Computed values

- Cu3Au-type VPt3(111), 8.9 Å thick film: revPBE N(E) within ~0.2 eV of EF 1.151 states/eV per atom, spin polarisation near the Fermi level 60.29 %, maximum spin magnetic moment on a single atom 1.204 μ_B
- HfZrC(100) in Pmn2_1, 8.3 Å thick film: r2SCAN N(E) within ~0.2 eV of EF 0.605 states/eV per atom
- C16 Zr2Ni(101) in I4/mcm, 4.0 Å thick film: PBEsol N(E) within ~0.2 eV of EF 1.204 states/eV per atom
- LiAl3(100) in I4/mmm, 12.1 Å thick film: PW91 N(E) within ~0.2 eV of EF 0.357 states/eV per atom
- tetragonal titanium hydride(101), 5.1 Å thick film: LDA N(E) within ~0.2 eV of EF 0.738 states/eV per atom
- La, (10-10) film, about 10 Å thick, with Sc for the outermost La: PBEsol N(E) within ~0.2 eV of EF 2.183 states/eV per atom
- 2H-tantalum disulfide, 2D sheet, thickness of 4 layers: PBE+D3(BJ) N(E) within ~0.2 eV of EF 0.739 states/eV per atom
- Al3Sn(100) in I4/mmm, 8.5 Å thick film: r2SCAN N(E) within ~0.2 eV of EF 0.452 states/eV per atom
- TlBi in F-43m, (110) surface, 9.7 Å film: PBEsol (remark: doubtful: the cells may differ in a second way, such as a distortion that only some of them made, so their differences needn't come from the stated change) N(E) within ~0.2 eV of EF 0.139 states/eV per atom
- CsCl-type GdZn(110), 7.7 Å thick film: PBE (remark: doubtful) N(E) within ~0.2 eV of EF 1.233 states/eV per atom, spin polarisation near the Fermi level -12.50 %
- ordered Hf0.5Zr0.5N(11-20) in P-6m2, 7.9 Å thick film: PBEsol N(E) within ~0.2 eV of EF 0.539 states/eV per atom
- AuCuIn8(010) in C222, 12.2 Å thick film: PBE (remark: doubtful) N(E) within ~0.2 eV of EF 0.513 states/eV per atom
- NbVP2 in Imm2: PBE (remark: doubtful) N(E) within ~0.2 eV of EF 0.237 states/eV per atom
- Ta4N5(001) in I4/m, 8.5 Å thick film: r2SCAN N(E) within ~0.2 eV of EF 0.238 states/eV per atom
- ordered NiP0.5As0.5(11-20) in P-6m2, 5.2 Å thick film: LDA N(E) within ~0.2 eV of EF 0.675 states/eV per atom
- Nb2C in P-3m1: PBE N(E) within ~0.2 eV of EF 0.461 states/eV per atom, average Fermi velocity 2.998 10⁵ m/s
- MnCo2O6 in C2/m, sheet, 1 layer: PBE+D3(BJ) N(E) within ~0.2 eV of EF 0.735 states/eV per atom, spin polarisation near the Fermi level -53.00 %, maximum spin magnetic moment on a single atom 2.692 μ_B
- SnPb2CGe2 in I-4m2: PBEsol N(E) within ~0.2 eV of EF 0.296 states/eV per atom
- AuInO2(10-10) in R-3m, 5.7 Å thick film: r2SCAN N(E) within ~0.2 eV of EF 0.624 states/eV per atom
- SnHfGe2(11-20) in R3m, 13.0 Å thick film: r2SCAN (remark: doubtful: the cells may differ in a second way, such as a distortion that only some of them made, so their differences needn't come from the stated change) N(E) within ~0.2 eV of EF 0.420 states/eV per atom
- ordered W0.5Mo0.5Si2 in P4/mmm: LDA N(E) within ~0.2 eV of EF 0.085 states/eV per atom
- MnP-type vanadium arsenide(001), 9.4 Å thick film: PBEsol N(E) within ~0.2 eV of EF 0.972 states/eV per atom
- silver(111) in Fm-3m, 4.7 Å thick film: PBE (remark: doubtful) N(E) within ~0.2 eV of EF 0.289 states/eV per atom
- PdAl, film, in (001) orientation,, ~7 Å thick: RPBE N(E) within ~0.2 eV of EF 0.308 states/eV per atom
- HfZrTaSe6 in Cm: PBE+D3(BJ) N(E) within ~0.2 eV of EF 0.316 states/eV per atom
- beta-tin(001), 11.1 Å thick film: r2SCAN+rVV10 (remark: doubtful) N(E) within ~0.2 eV of EF 0.423 states/eV per atom
- CsY, (10-10) film, about 8 Å thick, with Rb for the outermost Cs: r2SCAN N(E) within ~0.2 eV of EF 1.552 states/eV per atom
- TaW, film, in (100) orientation,, t ≈ 8 Å, outermost Ta atoms replaced with Ti: PBEsol N(E) within ~0.2 eV of EF 1.272 states/eV per atom
- RuVO4(100) in Cmmm, 13.0 Å thick film: AM05 N(E) within ~0.2 eV of EF 0.565 states/eV per atom
- ZrNbN2(11-20) in P-6m2, 7.7 Å thick film: PBE N(E) within ~0.2 eV of EF 0.657 states/eV per atom
- Mg2Ag(001) in I4/mmm, 15.1 Å thick film: PBEsol (remark: doubtful: the k-mesh, or the interpolation on it, may be too coarse) N(E) within ~0.2 eV of EF 0.263 states/eV per atom
- Mg3Ru2(001) in P4_132, 7.0 Å thick film: PBE N(E) within ~0.2 eV of EF 0.534 states/eV per atom